Formula  Symmetry  Case  Method  Remark  Net magnetic moment [μB per atom]
WRuCoNi  Pmmm  -  WC  -  0.17
Sr2MnO2Cl2  I4/mmm  ε_[001] = +0.8%, uniaxial  DFT-PBEsol  -  0.60
Fe5CoTe6  R-3  -  PBEsol+SOC  -  1.08
ZrMo3S6Te2  P3m1  -  r²SCAN+D3(BJ)  -  0.00
ScRuCo2C  P4/mmm  -  DFT (r2SCAN)  -  0.31
Ba2RuGaO6  Fm-3m  -  DFT-PBEsol  not the ground state  0.30
MnTe2  P6_3/mmc  -  rVV10  not the ground state  1.01
V2O2IBr3  P1  -  hybrid DFT (HSE06)  -  0.25
CuAgCoBr4  I-4  -  r²SCAN+rVV10  -  0.43
TiCl3  R-3  external pressure of 3 GPa  DFT (LDA)  -  0.24
MoGaO4  I4_1md  -  DFT-PBEsol  -  0.14
CuMnAs  P4/nmm  -1% (001) biaxial strain  BLYP  not the ground state  0.86